First-principles data

Task: estimate the r2SCAN+rVV10 result for the band of the O-H stretch of weakly hydrogen-bonded OH bonded to Si (one mode per cell) at the reacting site before the step O-H* + SiH2I2 → O-SiH2I* + HI on (101)-oriented alpha-cristobalite SiO₂ with 4.9 Q3 Si-OH surface sites per nm² (1.6 nm² cell).
Answer: avg. bond length (stretching bonds) 0.968 Å, axial component of the bond's Cartesian interatomic force constant 47.1 eV/Å² and H···O hydrogen-bond length 2.30 Å

Task: estimate the r2SCAN ΔSCF on r2SCAN+rVV10 geometries result for a Cl atom (bonded to Si, and to Ti of the surface; Cl-Si 2.17 Å, Cl-surface Ti 2.64 Å) of intact adsorbed Si2Cl6 on clean C54-TiSi₂(001) slab (coverage 0.64 per nm²) (remark: not checked against measurements; the thin slab distorts; the surface is metastable, as it has a lower form; partly dissociated, with a bond stretched by over 18%; at best metastable, as a reacted form is lower; a bond of the surface opens).
Answer: ΔE_B(Cl 2p3/2) relative to Si-bonded Cl in Si₂Cl₆ gas with the surface's pre-adsorption work function added -2.73 eV, Cl 2p3/2 BE shift, initial-state part (adsorbate-free surface WF added, reference: Cl bonded to Si in gas-phase Si₂Cl₆) -0.24 eV and Cl 2p3/2 BE shift due to final-state effects, referenced to Cl bound to Si in Si₂Cl₆ vapor (WF of the adsorbate-free surface added to the BE) -2.49 eV